First-principles data

hydroxylated rutile SnO₂(110) (4.7 terminal and 4.7 bridging OH per nm²), reaction O-H* + MoO2Cl2 → O-MoO2Cl* + HCl at a full inhibitor layer of (dimethylamino)trimethylsilane (bound by SiMe3(NMe2) + H* → SiC3H9* + C2H7N; 2.3 per nm²), 1.29 nm² cell
functional: r2SCAN+rVV10
remark: not checked against measurements; from a constrained structure, not a true saddle; sensitive to the slab's thickness; the products lie above the transition state
apparent barrier (transition state vs. separated reactants): 0.28 eV
transition-state energy difference between the inhibited and uninhibited surfaces (inhibited − uninhibited, each at its best site): 0.60 eV

wz-CoO(0001) (5.7 μ2-OH per nm², standing in for Co's native oxide) compared with amorphous SiO₂ (4.1 OH per nm²), initial uptake of Mo(C6H6)2 with no inhibitor, precursor at 10 Pa
functional: transition-state theory on optB88-vdW//r2SCAN+rVV10 (no better than guessing on published processes)
remark: r2SCAN+rVV10 missed its lab check on sticking probabilities; first steps on ideal surfaces, not a film's selectivity; one patch of a glass that a learned potential made; the limits are for a further step that takes 1 s or no time; the slab has a lower form; this approach missed its lab check on selectivity; this method nearly closes the oxide's gap; uptake on SiO2 may be too low; uptake on oxidised Co may be too low
lower limit of log10 of the uptake rate on oxidised Co over that on SiO₂ at 150 °C: -3.7
lower limit of log10 of the uptake rate on oxidised Co over that on SiO₂ at 250 °C: -3.2
lower limit of log10 of the uptake rate on oxidised Co over that on SiO₂ at 350 °C: -2.7
upper end of the estimated range of log10 of the oxidized Co to SiO₂ uptake rate ratio at 150 °C: -0.3
upper end of the estimated range of log10 of the oxidized Co to SiO₂ uptake rate ratio at 250 °C: 2.5
upper end of the estimated range of log10 of the oxidized Co to SiO₂ uptake rate ratio at 350 °C: 4.4

clean ruthenium (0001) surface, tetrakis(dimethylamido)hafnium adsorbed on a full inhibitor layer of diethyl disulfide (bound by Et2S2 → 2 C2H5S*; 2.5 per nm²), less one molecule per cell,, 1.57 nm² cell
functional: transition-state theory on optB88-vdW//r2SCAN+rVV10
remark: not checked against measurements; with estimated vibrations
activation energy of non-dissociative desorption at 250 °C (Arrhenius): 1.24 eV
log10 of the first-order rate constant for molecular desorption in s⁻¹ at 150 °C: 8.8
log10 of the first-order rate constant for molecular desorption in s⁻¹ at 250 °C: 11.6

TiC (100), bare, reaction [C4H9S]* + Ru(tmm)(CO)3 → [C4H9S]Ru(tmm)(CO)2* + CO (Ru(tmm)(CO)3 = tricarbonyl(trimethylenemethane)ruthenium) at a full inhibitor layer of butanethiol (bound by BuSH → C4H9S* + H*; 2.5 per nm²), 1.21 nm² cell
functional: optB88-vdW//r2SCAN+rVV10
remark: not checked against measurements
reaction energy to the adsorbed products, relative to the separated reactants: -0.70 eV
reaction energy between isolated reactants and isolated products: 0.10 eV

OH-covered wurtzite CoO(0001) (5.7 bridging OH/nm²) as a model for the native oxide on Co, reaction O-[C3H9Si]* + Hf(NMe2)4 → O-Hf(NMe2)3* + [C3H9Si]NMe2 (Hf(NMe2)4 = tetrakis(dimethylamido)hafnium) at a full inhibitor layer of (dimethylamino)trimethylsilane (bound by SiMe3(NMe2) + H* → SiC3H9* + C2H7N; 2.8 per nm²), less one molecule per cell,, 1.40 nm² cell, gas at 10 Pa
functional: transition-state theory on HSE06-D3(BJ)//r2SCAN+rVV10
remark: not checked against measurements; with estimated vibrations
log10 k_fwd (k_fwd in s⁻¹, adsorbed reactant) at 250 °C: 2.2

α-cristobalite SiO₂(101) surface with 4.9 Si-H groups per nm², reaction Si-H* + Hf(NEtMe)4 → Si-NEtMe* + HfH(NEtMe)3 (Hf(NEtMe)4 = tetrakis(ethylmethylamido)hafnium), 1.63 nm² cell, gas at 10 Pa
functional: transition-state theory on optB88-vdW//r2SCAN+rVV10
remark: r2SCAN+rVV10 missed its lab check on sticking probabilities; an unconfirmed saddle; with estimated vibrations
log₁₀ of the net reaction rate per surface site (s⁻¹) at 150 °C, side reactions ignored: -3.6
log₁₀ of the net reaction rate per surface site (s⁻¹) at 250 °C, side reactions ignored: -4.1
log₁₀ of the net reaction rate per surface site (s⁻¹) at 350 °C, side reactions ignored: -4.4
log₁₀ of the net reaction rate per surface site (s⁻¹) at 450 °C, side reactions ignored: -4.6

TiN (100), bare, bis(ethylcyclopentadienyl)ruthenium adsorbed on a full inhibitor layer of pentanenitrile (bound by BuCN → C5H8N* + ½ H2; 2.8 per nm²), less one molecule per cell,, 1.78 nm² cell, gas at 10 Pa
functional: transition-state theory on rev-vdW-DF2//r2SCAN+rVV10
remark: not checked against measurements; its electronic state is in doubt; with estimated vibrations
common logarithm of the fraction of sites occupied by the intact molecule at equilibrium at 250 °C, disregarding reactions: -3.1

amorphous WO₃ with an OH density of 4.1 nm⁻², as a model of native W oxide, reaction O-[C5H13O2Si]* + HfCl4 → O-HfCl3* + [C5H13O2Si]Cl at a full inhibitor layer of trimethoxy(propyl)silane (bound by Si(nPr)(OMe)3 + H* → SiC5H13O2* + CH4O; 2.0 per nm²), less one molecule per cell,, 1.46 nm² cell
functional: r2SCAN+rVV10
remark: an unconfirmed saddle; one patch of a glass that a learned potential made
d(Si–Cl) of the reacting pair at the TS: 2.40 Å
d(Hf–O) of the reacting pair at the TS: 2.84 Å
d(Si–O) of the reacting pair at the TS: 2.16 Å
d(Hf–Cl) of the reacting pair at the TS: 2.53 Å

bare CoSi₂(111) with the surface stacking sequence Si/Co/Si, reaction [C4H9S]* + Hf(NMe2)4 → NMe2* + [C4H9S]Hf(NMe2)3 (Hf(NMe2)4 = tetrakis(dimethylamido)hafnium) at a full inhibitor layer of butanethiol (bound by BuSH → C4H9S* + H*; 3.6 per nm²), 1.10 nm² cell
functional: r2SCAN+rVV10
remark: not checked against measurements; a higher saddle may lie on the way; from a constrained structure, not a true saddle; the true top may be higher
apparent barrier (transition state vs. separated reactants): 2.65 eV
energy barrier with respect to the adsorbed state: 3.50 eV

clean copper (111) surface, reaction AlH3(NMe3) → AlH2(NMe3)* + H* (AlH3(NMe3) = trihydrido(trimethylamine)aluminium) at a full inhibitor layer of butanethiol (bound by BuSH → C4H9S* + ½ H2; 6.1 per nm²), 1.48 nm² cell, gas at 10 Pa
functional: transition-state theory on r2SCAN+rVV10
remark: not checked against measurements; a surface atom is drawn up, over an unknown barrier; from a constrained structure, not a true saddle; with estimated vibrations
log10 of the prefactor of the reaction from the adsorbed state in s⁻¹ at 250 °C: 12.3
log10 k_fwd (k_fwd in s⁻¹, adsorbed reactant) at 250 °C: -20.7

bare W(110), HfCl4 adsorbed on a full inhibitor layer of (3-aminopropyl)triethoxysilane (bound by APTES → SiC7H18NO2* + C2H5O*; 1.3 per nm²), less one molecule per cell,, 1.48 nm² cell
functional: transition-state theory on optB88-vdW//r2SCAN+rVV10
remark: not checked against measurements; with estimated vibrations
activation energy of non-dissociative desorption at 250 °C (Arrhenius): 2.92 eV
log10 of the first-order rate constant for molecular desorption in s⁻¹ at 150 °C: -16.5
log10 of the first-order rate constant for molecular desorption in s⁻¹ at 250 °C: -9.9
log10 of the first-order rate constant for molecular desorption in s⁻¹ at 350 °C: -5.3

amorphous-like RuO₂ layer on Ru(0001) with 3.8 surface OH per nm² (modelling Ru's native oxide), tetrakis(dimethylamido)hafnium adsorbed on a full inhibitor layer of pyridine (bound by pyridine → pyridine*; 1.9 per nm²), less one molecule per cell,, 1.57 nm² cell
functional: rev-vdW-DF2//r2SCAN+rVV10
remark: not checked against measurements; its electronic state is in doubt; one patch of a glass that a learned potential made
energy of molecular adsorption, with negative values meaning bound: -1.70 eV

bare C54-TiSi2(001), reaction MoCl5 → MoCl4* + Cl* at a full inhibitor layer of bis(dimethylamino)dimethylsilane (bound by SiMe2(NMe2)2 → SiC4H12N* + C2H6N*; 1.3 per nm²), less one molecule per cell,, 1.57 nm² cell
functional: r2SCAN+rVV10
remark: its electronic state is in doubt; the slab has a lower form
d(Mo–Cl) of the reacting pair at the TS: 3.38 Å
d(Mo–Si) of the reacting pair at the TS: 2.52 Å
d(Cl–Ti) of the reacting pair at the TS: 2.36 Å

OH-terminated amorphous HfO₂ (6.7 OH nm⁻²), reaction [C8H17O3P]* + HfCl4 → Cl* + [C8H17O3P]HfCl3* at a full inhibitor layer of octylphosphonic acid (bound by OctPO3H2 + OH* → PC8H17O3* + H* + H2O; 5.0 per nm²), 1.19 nm² cell
functional: HSE06-D3(BJ)//r2SCAN+rVV10
remark: not checked against measurements; one patch of a glass that a learned potential made; the reference layer relaxed to a lower form; the top may be a constrained point on the way into the layer
apparent barrier (transition state vs. separated reactants): 1.28 eV
energy barrier with respect to the adsorbed state: 1.70 eV

amorphous Si₂N₂O (1.7 NH₂/nm², 3.4 OH/nm², 3.4 NH/nm²), tetrakis(dimethylamido)hafnium adsorbed on a full inhibitor layer of (dimethylamino)trimethylsilane (bound by SiMe3(NMe2) + H* → SiC3H9* + C2H7N; 2.5 per nm²), less one molecule per cell,, 1.18 nm² cell, gas at 10 Pa
functional: transition-state theory on rev-vdW-DF2//r2SCAN+rVV10
remark: not checked against measurements; one patch of a glass that a learned potential made; the slab has a lower form; with estimated vibrations
common logarithm of the fraction of sites occupied by the intact molecule at equilibrium at 250 °C, disregarding reactions: -8.9

amorphous Si₃N₄ with 4.3 × 10¹⁴ F/cm² and 4.3 × 10¹⁴ NH/cm², reaction Ru(dmbd)(CO)3 → RuC9H10O3* (in which the surface's Si-N bond parts; Ru(dmbd)(CO)3 = tricarbonyl(2,3-dimethylbutadiene)ruthenium), 1.16 nm² cell
functional: r2SCAN+rVV10
remark: not checked against measurements; its edge-sharing tetrahedra may be unusually reactive; one patch of a glass that a learned potential made; the slab has a lower form
reaction energy to the adsorbed products, relative to the separated reactants: -0.46 eV